First-principles data

Calculations on monoclinic GaIn3SSe3 in Cm, No. 8 with DFT (LDA) yield a conduction-band effective mass of 0.09 mₑ.
With DFT-PBEsol, we obtain for orthorhombic AgBiK2 in Cmcm, No. 63 a conduction-band effective mass of 0.17 mₑ.
Calculations on trigonal CdS2Se2Zn3 in P3m1, No. 156 with DFT-r2SCAN yield a conduction-band effective mass of 0.14 mₑ.
Calculations on InAlS3 in Cm with PBE+D3(BJ) (remark: doubtful) yield a conduction-band effective mass of 0.41 mₑ.
With r2SCAN+D3(BJ)-ATM, we obtain for trigonal AlGaI6O18 in P3, No. 143 a conduction-band effective mass of 0.80 mₑ.
With rev-vdW-DF2, we obtain for monoclinic ClHf2PS2 in Pm, No. 6 (remark: doubtful: the gap is so narrow that the bands may be inverted) a conduction-band effective mass of 0.50 mₑ.
With r2SCAN+D3(BJ), we obtain for Mo2S3Te in Cm a conduction-band effective mass of 0.61 mₑ.
Calculations on ScLa2FeO6 in R-3 with DFT-PBEsol (remark: not the ground state; doubtful) yield a conduction-band effective mass of 1.65 mₑ.
With DFT-PBEsol, we obtain for monoclinic AsH8Na2O10P in Pm, No. 6 a conduction-band effective mass of 0.67 mₑ.
Calculations on monoclinic Al6As2GaInP6 in Cm, No. 8 with DFT-PBE (remark: doubtful) yield a conduction-band effective mass of 0.34 mₑ.
With LAK, we obtain for rhombohedral AlGaIn2O6 in R3, No. 146 a conduction-band effective mass of 0.27 mₑ.
Calculations on tetragonal ordered BaTe0.5S0.5 in P4/mmm, No. 123 with WC yield a conduction-band effective mass of 0.36 mₑ.
With GFN1-xTB (tight binding), we obtain for B4P3N in P-43m a conduction-band effective mass of 0.92 mₑ.
With GLLB-SC, we obtain for monoclinic GeMg2N4Si in Pc, No. 7 a conduction-band effective mass of 0.33 mₑ.
Calculations on a two-dimensional crystal of rhombohedral Sb2Te3 in R-3m, No. 166 (2 layers thick) with optB88-vdW yield a conduction-band effective mass of 0.09 mₑ.
With revTPSS, we obtain for a two-dimensional crystal of monoclinic Ga3In3Se4Te2 in Cm, No. 8 (1L nanosheet) a conduction-band effective mass of 0.19 mₑ.
Calculations on orthorhombic Ga3InP2Sb2 in Fmm2, No. 42 with DFT-r2SCAN (remark: doubtful: the gap is so narrow that the bands may be inverted) yield a conduction-band effective mass of 0.05 mₑ.
With DFT-PBE, we obtain for trigonal Pb3SSeTe in P3m1, No. 156 a conduction-band effective mass of 0.12 mₑ.
Calculations on tetragonal LaNaO12PbSrTi4 in P-42m, No. 111 with r2SCAN+rVV10 yield a conduction-band effective mass of 0.70 mₑ.
Calculations on a two-dimensional crystal of trigonal SSeZr in P3m1, No. 156 (3 layers thick) with PBE+D3(BJ) yield a conduction-band effective mass of 0.43 mₑ.
Calculations on a two-dimensional crystal of Al4Ga2S3Se3 with DFT-PBE (remark: doubtful) yield a conduction-band effective mass of 0.52 mₑ.
Calculations on cubic KNaNbO6Ta in F-43m, No. 216 with DFT-PBE (remark: doubtful) yield a conduction-band effective mass of 0.41 mₑ.
Calculations on triclinic AsGa3InP3 in P1, No. 1 with DFT-PBEsol yield a conduction-band effective mass of 0.07 mₑ.
With DFT-PBE, we obtain for cubic As2Mg3 in Pn-3m, No. 224 a conduction-band effective mass of 0.09 mₑ.